First-principles data

Compound	Space group	System	Method	Result
Ba2ZnSi2O7	C2/c, monoclinic	H substituting for O (site 4 of 4), sublattice concentration 1/14	r2SCAN+D3(BJ)	cell spin magnetic moment 1 μ_B; largest on-site spin moment 0.103 μ_B
Cd2HgZnS4	P-4m2, tetragonal	-	HSE06	calculated largest Eg near the Fermi energy 1.738 eV; calculated energy of the lowest unoccupied state relative to the highest occupied state 1.738 eV